First-principles data

Q: What does r²SCAN ΔSCF on r²SCAN+rVV10 geometries give for an F atom (bonded to Hf of the surface; accepting an H bond from O) of reacted XeF2 (split into Xe (on Hf) and 2 × F (on Hf)) on hydroxylated (-111) surface of monoclinic HfO2 with 2.3 terminal and 2.3 bridging OH groups per nm² (coverage 0.76 per nm²) (remark: not checked against measurements; other products may be lower)?
A: The core-level F 1s binding-energy shift (relative to F bonded to Xe in gaseous XeF2) is -1.62 eV, the initial-state part of the F 1s shift (relative to F bonded to Xe in gaseous XeF2) is -0.86 eV and the final-state (screening) part of the F 1s shift (relative to F bonded to Xe in gaseous XeF2) is -0.76 eV.

Q: What does HSE06 ΔSCF on r²SCAN+rVV10 geometries give for an F atom (bonded to Zr; accepting an H bond from O; one of 3 alike) of intact adsorbed ZrF4 on hydroxylated α-Al2O3(0001), with 15.3 bridging OH per nm² (coverage 0.73 per nm²) (remark: not checked against measurements)?
A: The core-level F 1s binding-energy shift (relative to F bonded to Zr in gaseous ZrF4) is -4.19 eV.